Ni3Fe [P4/mmm], Mn substituting for Ni (next to 12 Ni), 1 in 24 by SevenNet-0 (machine-learned potential) → energy of substitution -0.3 eV
tetragonal Rb2OsO4 [I-42m, No. 121] by HSE06 → unit-cell parameter a 6.593 Å, lattice parameter c 8.321 Å, density 3.905 g/cc, average nearest-neighbor distance 2.084 Å, average distance d_avg from Rb to the 4 nearest atoms 2.848 Å
Ge2Bi2Se5, two-dimensional crystal by TASK → VBM depth below vacuum 5.5 eV
orthorhombic SrCaHgP2 [Cmc21, No. 36], (010) slab, 8.3 Å film by vdW-DF-C09 → VBM depth below vacuum 2.5 eV
monoclinic ScInS3 [Cc, No. 9], Sb replacing S (Sb_S) (next to 2 In and 1 Sc), 1 in 18 by SevenNet-l3i5+D3(BJ) (machine-learned potential) → energy of substitution 1.8 eV
CdI2-type SiS2, Se replacing S (Se_S), 1 in 36 by r2SCAN+D3(BJ) → energy of substitution 0.6 eV
monoclinic InGaS2 [C2/m, No. 12] by MACE-MPA-0+D3(BJ) (machine-learned potential) → arithmetic mean of the Voigt and Reuss shear moduli 23.78 GPa, polycrystalline Young's modulus (Hill) 57.77 GPa, max. Γ phonon freq. (computed cell) 327.2 cm⁻¹, ΔH_mix relative to GaS (R-3m) and InS (R-3m) 16.70 meV per atom, Voigt-Reuss-Hill Poisson ratio ν_VRH 0.215
NbWTe4 [P-3m1] by rVV10 (remark: doubtful: a reported test of magnetic order or of stability may not show what is said of it) → mean density of states in a window of roughly ±0.4 eV centred on EF 0.510 states/eV per atom
triclinic Mo4SSe5Te2 [P1, No. 1] by r2SCAN+rVV10 → calculated largest spacing between adjacent energy levels near the Fermi level 0.721 eV, calculated electronic gap between occupied and empty levels 0.721 eV
trigonal Ni2In3 [P-3m1, No. 164], Sb replacing Ni (Sb_Ni), 1 in 12 by PBEsol (remark: doubtful) → energy of substitution 2.3 eV
cubic VRh3 [Pm-3m, No. 221] by HSEsol → mean density of states in a window of roughly ±0.4 eV centred on EF 0.409 states/eV per atom
monoclinic Cs3IrF6 [C2/m, No. 12], Ba replacing Cs (Ba_Cs) (6-fold site), 1 in 9 by r2SCAN → net spin magnetization integrated over the cell 1 μB, largest atomic spin magnetic moment 0.639 μB